First-principles data

wolframite-type scandium tantalate (P2/c, monoclinic), substitutional Mo impurity at the Ta site, 1 in 4 by BEEF-vdW => net magnetic moment of the simulation cell (spin only) 1 μ_B, highest spin moment of any atom 0.781 μ_B
RbK2LaI6 (R3), neutral K vacancy (site 2 of 2), 30-atom cell by SCAN+rVV10 => net magnetic moment of the simulation cell (spin only) 1 μ_B, highest spin moment of any atom 0.098 μ_B